Simulation summary

Task: estimate the HSE06 on r2SCAN geometries result for an O atom (bonded to 1 In and 2 Ga at 1.86 to 2.09 Å) in amorphous In-Ga-Zn oxide (In:Ga:Zn = 1:3:6) (defect-free, quenched sample 7) (remark: such values missed their lab check; a learned potential made the glass).
Answer: ¹⁷O quadrupole coupling C_Q (eQV_zz/h) 5.94 MHz

Task: estimate the DFT (r2SCAN) result for an O atom (bonded to 2 In and 2 Ga at 1.88 to 2.58 Å) in amorphous 1:4:1 indium-gallium-zinc oxide (sample 7, generated by quenching, no defect introduced) (remark: such values missed their lab check; a learned potential made the glass).
Answer: ¹⁷O quadrupole coupling C_Q (eQV_zz/h) 4.57 MHz and asymmetry parameter η of the electric field gradient tensor 0.73

Q: What does HSE06 on r2SCAN geometries give for an O atom (bonded to 1 Ga and 2 Zn; 3.05 Å from the defect) at interstitial H (charge -1; as H on metal; nearest metals Zn at 1.6 Å, Zn at 1.8 Å, Ga at 3.1 Å, Ga at 3.1 Å and Zn at 3.3 Å) in amorphous oxide of Ga and Zn in the atomic ratio 1:1 (remark: such values missed their lab check; a learned potential made the glass; usually not the lowest form at this charge)?
A: The ¹⁷O quadrupole coupling C_Q (eQV_zz/h) is 5.55 MHz.

Q: What does LAK on r2SCAN geometries give for an O atom (bonded to 2 In and 1 Zn; 3.65 Å from the defect) at an O vacancy holding one H (charge -1; as H on metal; the missing O was bonded to 3 In and 1 Zn; nearest metals Zn at 1.7 Å, In at 1.9 Å, In at 2.0 Å, In at 2.4 Å and Ga at 3.7 Å) in amorphous In-Ga-Zn oxide (In:Ga:Zn = 2:1:1) (remark: such values missed their lab check; a learned potential made the glass; it may ionize in a larger cell; metals trap two of the electrons, and in HSE06 such forms are almost never as stable as charge +1)?
A: The ¹⁷O quadrupole coupling C_Q (eQV_zz/h) is 4.20 MHz.

Q: What does LAK on r2SCAN geometries give for an O atom (bonded to 4 Zn; 3.42 Å from the defect) at an O vacancy holding one H (charge -1; as H on metal; the missing O was bonded to 1 Ga and 3 Zn; nearest metals Ga at 1.7 Å, Zn at 1.8 Å, Zn at 2.3 Å, Zn at 2.6 Å and Zn at 3.1 Å) in amorphous Ga-Zn oxide (Ga:Zn = 1:5) (remark: such values missed their lab check; a learned potential made the glass; it may ionize in a larger cell; metals trap two of the electrons, and in HSE06 such forms are almost never as stable as charge +1)?
A: The ¹⁷O quadrupole coupling C_Q (eQV_zz/h) is -1.52 MHz.

Q: What does HSE06 on r2SCAN geometries give for an O atom (bonded to 2 Ga and 1 Zn at 1.81 to 1.98 Å) in amorphous Ga-Zn oxide (Ga:Zn = 5:1) (defect-free, quenched sample 6) (remark: such values missed their lab check; a learned potential made the glass)?
A: The ¹⁷O quadrupole coupling C_Q (eQV_zz/h) is 4.88 MHz.

Q: What does HSE06 on r2SCAN geometries give for an O atom (bonded to 3 Ga at 1.88 Å) in amorphous oxide of Ga and Zn in the atomic ratio 2:1 (sample 3, generated by quenching, no defect introduced) (remark: such values missed their lab check; a learned potential made the glass)?
A: The ¹⁷O quadrupole coupling C_Q (eQV_zz/h) is 6.01 MHz.

Task: estimate the HSE06 on r2SCAN geometries result for an O atom (bonded to 1 In, 1 Ga and 1 Zn at 1.81 to 2.16 Å) in amorphous 1:3:2 indium-gallium-zinc oxide (sample 6, generated by quenching, no defect introduced) (remark: such values missed their lab check; a learned potential made the glass).
Answer: ¹⁷O quadrupole coupling C_Q (eQV_zz/h) 5.45 MHz

Q: What does LAK on r2SCAN geometries give for an O atom (bonded to 2 In and 1 Ga; 2.80 Å from the defect) at an O vacancy with one H 4.1 Å away (charge -1; as H on metal; the missing O was bonded to 2 Ga and 1 Zn; the metals nearest to the vacant site are In at 2.0 Å, In at 2.1 Å, In at 2.4 Å, Ga at 2.8 Å and Ga at 3.5 Å) in am-InGaZnO$_4$ (remark: such values missed their lab check; a learned potential made the glass; it may ionize in a larger cell; metals trap two of the electrons, and in HSE06 such forms are almost never as stable as charge +1)?
A: The ¹⁷O quadrupole coupling C_Q (eQV_zz/h) is 5.31 MHz.

Q: What does HSE06 on r2SCAN geometries give for an O atom (bonded to 4 In at 2.04 to 2.38 Å) in am-In$_2$O$_3$ (sample 5, generated by quenching, no defect introduced) (remark: such values missed their lab check; a learned potential made the glass)?
A: The ¹⁷O quadrupole coupling C_Q (eQV_zz/h) is 3.70 MHz.

Task: estimate the HSE06 on r2SCAN geometries result for an O atom (bonded to 4 In; 3.06 Å from the defect) at an O vacancy holding one H (charge -1; as H on metal; the missing O was bonded to 4 In; nearest metals In at 1.9 Å, In at 2.0 Å, In at 2.3 Å, In at 2.9 Å and Zn at 3.7 Å) in amorphous oxide of In and Zn in the atomic ratio 5:1 (remark: such values missed their lab check; a learned potential made the glass; it may ionize in a larger cell; metals trap two of the electrons, and in HSE06 such forms are almost never as stable as charge +1).
Answer: ¹⁷O quadrupole coupling C_Q (eQV_zz/h) 2.54 MHz

Q: What does HSE06 on r2SCAN geometries give for an O atom (bonded to 1 In, 1 Ga and 1 Zn; 3.31 Å from the defect) at an O vacancy (charge +2; the missing O was bonded to 1 In, 1 Ga and 1 Zn; nearest metals In at 2.2 Å, Ga at 2.5 Å, Zn at 2.7 Å, Zn at 2.7 Å and In at 3.5 Å) in amorphous In-Ga-Zn oxide (In:Ga:Zn = 3:2:1) (remark: such values missed their lab check; a learned potential made the glass)?
A: The ¹⁷O quadrupole coupling C_Q (eQV_zz/h) is 4.60 MHz.